{"compound": "rhombohedral KYS2 (0001)/rhombohedral RbLuSe2 (0001) interface", "method": "r²SCAN+rVV10", "work per unit area to separate the interface into two free surfaces [J m⁻²]": 1.25, "shortest nearest-neighbour distance across the interface [Å]": 3.27, "interfacial dipole [eV]": 0.129}
{"compound": "CdS (000-1)–Pd2Si interface", "method": "r²SCAN with HSE06 band edges", "remark": "this method failed a lab check: a barrier's change between two contacts on one III–V crystal; this method failed a lab check: a barrier's change between two nitrides or other such compounds on Si or Ge", "Schottky barrier Φn [eV]": 0.888, "Schottky barrier Φp [eV]": 1.28}